Simulation summary

[r2SCAN on r2SCAN+rVV10 geometries] α-cristobalite SiO2(101) surface with 4.9 single silanol groups per nm², adsorbed product of the step O-Ru(C5H5)* + HCOOH → O-Ru(O2CH)* + CpH (earlier: RuCp2 binds at O-H and loses Cp as CpH), coverage 0.61 per nm² (remark: the product may have lower forms): adsorption-induced vacuum level shift ΔE_vac (relative to the surface without adsorbate) = -0.26 eV
[r2SCAN+rVV10 on rev-vdW-DF2 geometries] bare β-Mo2N(001), ordered monolayer of the carboxylic acid C13H26O2 (R-COOH → RCOO* + ½ H2, R = dodecyl), 5.54 molecules per nm², 1 per cell (remark: not checked against measurements; r2SCAN+rVV10's magnetism here may be an artefact): work function of the unfunctionalized surface = 3.81 eV
[r2SCAN+rVV10//rev-vdW-DF2] the reaction Rh(C2H4)2(Cp)* → Rh(C2H4)(Cp)* + C2H4* on Rh(111) precovered with 12.7 H per nm², 1.57 nm² cell (remark: the same calculation in rev-vdW-DF2 missed its lab check on clean surfaces' barriers; any barrier to entering the layer is left out; only an estimate, as no saddle converged; the slab's lower magnetic state isn't used): transition-state energy relative to the gas-phase reactant = -0.07 eV
[r2SCAN+rVV10] 6-cation-layer unsupported (101) slab of anatase TiO2 (space group I41/amd), 2×1 cell, bare, doped with 1 Sr for Ti and 1 O vacancy per 39 Å² cell, dopants in the middle layers (remark: not checked against measurements): effective coordination number averaged over Sr sites = 7.6, mean Sr bond distance = 2.640 Å, average q_Bader(Sr) = 1.66 e, separation of the closest Sr–V_O pair = 0.62 Å, average change in bond vectors far from the dopants = 0.03 Å
[HSE] one F atom replacing one O atom in amorphous In-Ga-Zn oxide (In:Ga:Zn atomic ratio 4:2:3), at an O site originally bonded to Ga at 1.80 Å, Zn at 1.89 Å, In at 2.14 Å (remark: a learned potential made the glass; not checked against measurements; one site in one model): Fermi level, counted upwards from the conduction band minimum, at which the ion takes two electrons and parts into a neutral O vacancy and a distant ion (charge +1) = 0.56 eV
[ωB97X-D3(BJ)] gas-phase product complex Rh(CH3N(CH3)NH)F5·HF from the protonolysis RhF6 + (CH3)2NNH2, quartet: ΔS with respect to the free reactants at 298 K and 1 bar = -127.7 J/(mol K), F–H bond length (additional bond between the reactants) = 1.52 Å, Mayer bond order for the additional inter-reactant F-H bond = 0.13, q_Hirshfeld (first reactant fragment) = -0.57 e, net spin population (α − β) on the first reactant moiety = 2.24
[r2SCAN+rVV10] bare W(110) following bromine adsorption, 14.2 × 10¹⁴ cm⁻² Br added, 0.85 nm² cell (remark: a rebuilt layer, which a real surface needn't reach): pre-modification mean Bader charge of surface W that becomes bonded to 2 added Br = -0.07 e, ⟨q_Bader⟩ after modification, surface W coordinated by 2 added Br = 0.30 e, initial mean bond distance to back-bonded W neighbours, intact bonds, for surface W that takes up 2 added Br = 2.716 Å, average length of the unbroken W–W back bonds after surface modification, for surface W atoms with 2 added Br attached = 2.722 Å
[ωB97M-V/SMD//B3LYP-D4] aqueous HF + H3PO4 etch step that breaks the Si-O bond of the SiO2 model cluster Si(OH)2F-OSiH3, 3 further explicit waters, etchant at 1 mol/L, its parts already together, associative path (remark: this method missed its lab check): relative free energy of the product complex (PC) at 25 °C, with the sum of the isolated reactants set to zero = 19.3 kJ mol⁻¹
[HISS] HfZrO4 in Pc, Rh on Hf's site, net spin 1 μB at charge 0 and 0 μB at charge -1 (remark: the host also self-traps holes; such values missed their lab check): vertical luminescence energy for valence-band hole capture, initial defect charge -1 = 1.31 eV, Franck-Condon photoionization energy for hole release from charge 0 = 3.26 eV
[HISS] oxygen vacancy near the a-La2O3/a-HfO2 interface, 5.4 Å into the amorphous HfO2 from interface 1, at a site bonded to 3 Hf, Fermi level at the VBM of amorphous La2O3, against O2 molecules (remark: one site in one model; the carrier is trapped on other atoms nearby; not checked against measurements): defect formation energy in charge state -1 = 11.42 eV
[HSE06 on r2SCAN geometries] amorphous In-Ga-O with In:Ga = 1:5, O atom (bonded to 1 In and 2 Ga; 3.91 Å from the defect) at interstitial H (charge +1; as a hydroxyl; nearest metals Ga at 2.4 Å, Ga at 2.6 Å, Ga at 2.7 Å, In at 2.8 Å and In at 2.9 Å) (remark: such values missed their lab check; a learned potential made the glass): ¹⁷O quadrupole coupling constant (C_Q) = 4.09 MHz
[LAK on r2SCAN geometries] amorphous In-Ga-Zn oxide (In:Ga:Zn = 2:1:2), O atom (bonded to 2 In, 1 Ga and 1 Zn; 3.91 Å from the defect) at interstitial H (charge +1; as a hydroxyl; nearest metals In at 2.6 Å, Zn at 2.7 Å, In at 2.7 Å, Ga at 2.7 Å and In at 3.0 Å) (remark: such values missed their lab check; a learned potential made the glass): ¹⁷O quadrupole coupling constant (C_Q) = -2.69 MHz
[transition-state theory on PBEsol] isolated Au adatom on Zr(0001) at an A step (square microfacet) (remark: the same calculation in r2SCAN+rVV10 missed its lab check on barriers; the prefactor is assumed, and may be tenfold off): push-out rate per path for descending the step at 25 °C = 2e+08 s⁻¹, push-out rate per path for descending the step at 100 °C = 1.2e+09 s⁻¹, push-out rate per path for descending the step at 250 °C = 8.9e+09 s⁻¹, push-out rate per path for descending the step at 400 °C = 2.7e+10 s⁻¹
[r2SCAN with a full core hole] amorphous Ga-Zn-O with Ga:Zn = 1:5, O atom (neighbours Ga at 1.86 Å (which has 5 O), Ga at 1.90 Å (4 O), Zn at 2.04 Å (4 O), Zn at 2.17 Å (4 O)), defect-free, quenched sample 6, 1 eV broadening, energy scale calibrated to ZnO's measured peak (remark: such values missed their lab check; a learned potential made the glass): X-ray absorption onset E_onset at the O K edge (0.25 Mb criterion) = 532.86 eV, O K-edge XAS intensity-weighted average energy (IWAE, 528–548 eV) = 538.76 eV, location of the 1st of 3 maxima in the O K-edge absorption cross-section = 535.1 eV, position of the 2nd of 3 oxygen K-edge absorption peaks = 540.2 eV, position of the 3rd of 3 oxygen K-edge X-ray absorption peaks = 542.4 eV
[r2SCAN+rVV10] Sc/W co-substituted Pca2₁ Hf0.5Zr0.5O2 (Sc on 12.5% of cation sites, W on 6.25% of cation sites), stress-free, one quasi-random Hf13Zr13Sc4W2O64 cell: volume/cation = 33.28 Å³, d_polar, anion average, referenced to fluorite sites = 0.272 Å
[harmonic transition-state theory on rev-vdW-DF2] the reaction AlH(CH3)2I* → AlH(CH3)2* + I* on Al/Cu-terminated θ-CuAl2(101) (remark: this method missed its lab check on barriers; a bond is so stretched that an adsorbate may be little more than its pieces; the barrier may be far too high, as the path may not begin at the reactant's lowest pose): 200 °C forward rate constant, log10(k/s⁻¹) = 8.8, 300 °C forward rate constant, log10(k/s⁻¹) = 9.5, 400 °C forward rate constant, log10(k/s⁻¹) = 10.0
[GGA-PBEsol] molybdenite (molybdenum disulphide) in P6_3/mmc, tungsten–nitrogen complex (W_Mo–N_S), 2H polytype, at the measured lattice, charge -1, Cs symmetry: N–W bond length at the defect = 1.998 Å
[binary-encounter-Bethe (BEB) theory on G0W0 levels//ωB97X-D3(BJ)] gaseous GeH3(NHMe), name: (methylamino)germane (remark: this method missed its lab check): σ_max (total electron-impact ionization) = 10.4 Å²
[RPBE on r2SCAN geometries] zirconium disilicide in Cmcm, migration of the aluminum interstitial, axes c < a < b (remark: not checked against measurements): activation energy for migration within the (010) plane = 1.35 eV, upper bound on the migration barrier for three-dimensional diffusion = 3.25 eV, highest saddle-point energy along the Al diffusion path relative to bulk Al = 3.82 eV
[RPBE//rev-vdW-DF2] RuCl2(CO)3* + Al* → RuCl(CO)3* + AlCl* on the Al/Ru-terminated RuAl(110) surface: ΔE‡ from the separately adsorbed reactants = 0.41 eV
[RPBE on rescaled r2SCAN geometries] iridium in Fm-3m, decohesion at a (111) layer of zinc atoms substituting for iridium, 3.91 Zn per nm² or 1 per 4 primitive cells of the plane, neutral cell, cut between atomic planes 2.22 Å apart (remark: not checked against measurements): Griffith work of fracture after relaxation (both fracture surfaces together) = 3.95 J/m²
[HSE] oxygen vacancy with incorporated hydrogen near the interface between amorphous La2O3 and the amorphous SiO2 beneath it, 6.0 Å into the amorphous SiO2 from interface 1 (remark: one site in one model; the passivant doesn't stay bonded at the defect; includes a wider rearrangement of the stack; its depth differs with its charge; this method missed its lab check): ε(+3/+1) − E_VBM, a-La2O3 = 1.74 eV
[HSE] α-quartz germania, nitrogen–nitrogen complex (N_O–N_O), charge -1, spin 1/2, about C1 symmetry, nucleus: O with 2 Ge at 1.72 to 1.79 Å, 5.78 Å from the atom with the most spin (remark: this charge is never the stable one): p-orbital spin population in the atom's PAW sphere = 0.004 electrons
[PBEsol on HSE06 geometries] baddeleyite-type hafnia, copper–nitrogen complex (Cu_i–N_O), charge -1, spin 1/2, on the O site with 4 Hf at a mean 2.20 Å, about C1 symmetry, nucleus: N with 1 Cu at 2.11 Å and 4 Hf at 2.14 to 2.22 Å, part of the defect, 2.11 Å from the atom with the most spin (remark: this charge is never the stable one): ¹⁴N isotropic hyperfine coupling constant = 0.79 MHz, dipolar hyperfine coupling T of ¹⁴N (A∥ = A_iso + 2T) = 0.66 MHz, ¹⁴N nuclear quadrupole coupling constant = 1.20 MHz, spin-up minus spin-down electron count in the atom's Voronoi cell = 0.014 electrons